Crystal  Symmetry  System  Method  Remark  Formation energy with Fermi level in mid gap [eV]
Cd$_2$SnSiAs$_4$  I$\bar{4}$  V$_{Si}$ center, in the growth limit that most favours this defect  r2SCAN+rVV10 with HSE06 band edges  -  1.34
AuGaS2  Cc  Au vacancy, in the growth that favours it most  r2SCAN with HSE06 band edges  -  -0.21
BiCuS$_2$  Pnma  Bi$_{S}$ center, 4c site (0.14, 0.25, 0.4), most favorable growth conditions for this defect  r2SCAN+rVV10 with HSE06 band edges  further charges may be stable  1.59
HgZnS2  Cm  Hg on Zn's site, site 2a at 0.49 0 0.48, in the growth that favours it most  r2SCAN with HSE06 band edges  -  0.13
Ga$_3$AlP$_4$  P$\bar{4}$3m  Fe$_{Ga}$ center, in the growth limit that most favours this defect  r2SCAN with HSE06 band edges  -  1.47
Aurivillius-phase SrBi2Ta2O9  Cmc21  F on O's site, site 4a at 0 0.21 0.48, in the growth that favours it most  r2SCAN with HSE06 band edges  -  -0.61
Ba$_2$GeS$_4$  Pnma  Sb$_{Ge}$ center, in the growth limit that most favours this defect  r2SCAN+rVV10 with HSE06 band edges  The perfect crystal gains by a distortion that a defect or a carrier set off in another calculation, so it is probably unstable at 0 K, and these numbers are for the undistorted form  1.11
Sr6SeS5  C2/m  S vacancy, site 4g at 0 0.33 0, in the growth that favours it most  r2SCAN+rVV10 with HSE06 band edges  further charges may be stable  -0.70